Computed values

crystal; space group; theory; K0 [GPa]
GdBN2; R-3c; r2SCAN meta-GGA; 165
Mg2InAsN4; Pmn21, orthorhombic; r2SCAN meta-GGA; 143
Ti3SnC2 MAX phase; -; r2SCAN meta-GGA; 170
TiVO4; Amm2, orthorhombic; r2SCAN+U; 203
PuFeAl; C2/m, monoclinic; r2SCAN meta-GGA; 81
La2SeF4; R-3m; r2SCAN meta-GGA; 99
Ba6Ti7Ta9O42; Cm, monoclinic; r2SCAN meta-GGA; 151
NbFe4Al8; I4/mmm, tetragonal; r2SCAN meta-GGA; 132
La2Ni4ZnSi3; P-4m2, tetragonal; r2SCAN meta-GGA; 125
ScGeO; P4/nmm, tetragonal; r2SCAN meta-GGA; 108
Sc3Mg2Tc; P-3m1, trigonal; r2SCAN meta-GGA; 76
La4IrO7; C2/m, monoclinic; r2SCAN meta-GGA; 126